DFT results

HSE06 run on baddeleyite-type HfO2, hydrogen–hydrogen defect pair (H_i–H_i) finished: Eb for H_i^1+ + H_i^1+ ⇌ (H_i–H_i)^2+ (energy released on pairing) = -0.15 eV, Eb for H_i^1- + H_i^1+ ⇌ (H_i–H_i)^0 (energy released on pairing) = 1.04 eV, Eb for H_i^1- + H_i^1- ⇌ (H_i–H_i)^2- (energy released on pairing) = -0.09 eV